Q: What does RPBE on rescaled rev-vdW-DF2 geometries give for inward hopping of Cl atoms at the Al3Sc(111) surface with Al/Sc termination (1.1 Cl·nm⁻², most stable surface site → most stable 2.15–4.3 Å subsurface site) (remark: not checked against measurements; the saddle leads to a state with a displaced host atom)?
A: The overall activation energy (no ZPE) is 5.22 eV.

Task: estimate the r2SCAN ΔSCF on r2SCAN+rVV10 geometries result for a C atom (bonded to 3 H and N; one of 2 alike) of intact adsorbed SiMe3(NMe2) on clean Pt(111) (adsorbate coverage of 0.94 per nm²) (remark: its lab check passed, but had no case like this).
Answer: EB(C 1s) (EF = 0, calibrated to one experimental line) 284.96 eV